Simulation summary

With CCSD(T)//ωB97X-D3(BJ), we obtain for the gas-phase dissociative electron attachment e⁻ + Ni(EtCp)H → NiH + EtCp⁻ (remark: not checked against measurements) a thermochemical threshold energy at 0 K of 1.42 eV.
Calculations on the gas-phase dissociative ionization e⁻ + Ta(NtBu)(NMe2)2 → Ta(NtBu)(NMe2) + NMe2⁺ (rearranged) + 2 e⁻ with r²SCAN-D4//ωB97X-D3(BJ) (remark: not checked against measurements) yield a thermochemical threshold energy at 0 K of 9.92 eV.